tetragonal Pd$_{7}$AlGe$_{2}$ in I4/mmm, No. 139, $\mathrm{Cu_{Ge}}$, 1/6 substitution by r²SCAN → ΔE$_{sub}$ 1.46 eV
monoclinic Zr$_{5}$Cu$_{2}$Al in C2/m, No. 12, $\mathrm{Ga_{Al}}$, 1/4 substitution by r²SCAN → ΔE$_{sub}$ -0.13 eV
AlB2-type uranium diboride, $\mathrm{Nb_{U}}$, 1/12 substitution by r2SCAN+SOC → ΔE$_{sub}$ 0.35 eV
rhombohedral RbZn$_{4}$P$_{3}$ in R$\bar{3}$m, No. 166, $\mathrm{Sb_{P}}$ (4-fold site), 1/12 substitution by PET-OMat-S (machine-learned potential) → ΔE$_{sub}$ 0.86 eV
chalcostibite copper antimony disulphide, $\mathrm{Cr_{Cu}}$, 1/8 substitution by PET-OMat-S (machine-learned potential) → ΔE$_{sub}$ 0.50 eV
Pb2CoTeO6 in C2/m, Cr substituting for Co, 1 in 4 by r2SCAN+rVV10 (remark: doubtful: the cell isn't fully relaxed) → ΔE$_{sub}$ -1.38 eV
triclinic Nb$_{2}$W$_{2}$S$_{5}$Se$_{3}$ in P1, No. 1, $\mathrm{Te_{Se}}$ (site 3 of 3), 1/6 substitution by HSE06 (remark: doubtful: it includes the strain energy of another functional's geometry) → ΔE$_{sub}$ 0.78 eV
triclinic WMo$_{9}$Ge$_{4}$Si$_{2}$ in P1, No. 1, $\mathrm{Sn_{Si}}$ (next to 10 Mo), 1/4 substitution by SevenNet-l3i5 (machine-learned potential) → ΔE$_{sub}$ 1.75 eV
tetragonal CaMgY$_{2}$ in P4mm, No. 99, $\mathrm{Zr_{Ca}}$, 1/8 substitution by PBEsol → ΔE$_{sub}$ 0.76 eV
cubic HfNbCr$_{4}$ in F$\bar{4}$3m, No. 216, vanadium-for-Cr substitution, 1/16 substitution by r²SCAN → ΔE$_{sub}$ -0.46 eV
tetragonal BaPt$_{4}$B$_{4}$ in I4/m, No. 87, $\mathrm{C_{B}}$, 1/12 substitution by HSE06 → ΔE$_{sub}$ 2.67 eV
trigonal Pb$_{4}$Sn$_{2}$STe$_{5}$ in P3m1, No. 156, $\mathrm{Bi_{Te}}$ (site 3 of 5), 1/20 substitution by HSE06 (remark: doubtful: it includes the strain energy of another functional's geometry) → ΔE$_{sub}$ 1.61 eV